Crystal; Symmetry; Functional; Result
CsLa(CO3)2; #15; r2SCAN; electron effective mass m* 2.70 m_e
Sc3Hf5N8; #166; r2SCAN; "reflectance at a wavelength of 450 nm 32 %; reflectance at a wavelength of 550 nm 90 %; reflectance at a wavelength of 633 nm 94 %; reflectance at a wavelength of 650 nm 94 %"
YAlCO; P63mc; r2SCAN shifted to the HSE06 gap; "ordinary refractive index at 589 nm 2.78; refractive index n in the crystallographic c direction at λ = 589 nm 2.49"
AgNiF3; R-3; r2SCAN+U; magnetic moment 0.40 Bohr magnetons per atom